First-principles data

* β-Si3N4(0001) with NH2 and NH coverages of 6.0 and 6.0 nm⁻², recoil ejection of NH from the surface, individual trajectory after a 11.26 eV surface-normal kick toward the vacuum on NH as a whole, linked to the slab by 2 N–Si bonds, its N located 2.35 Å below the uppermost atom, 1.50 nm² cell at 0 K: r²SCAN molecular dynamics rise of the NH (at 4.62 fs) 0.54 Å, rise of the NH (at 10.01 fs) 1.06 Å, rise of the NH (at 16.68 fs) 1.55 Å, rise of the NH (at 25.04 fs) 2.02 Å, rise of the NH (at 35.51 fs) 2.51 Å, rise of the NH (at 50.56 fs) 3.04 Å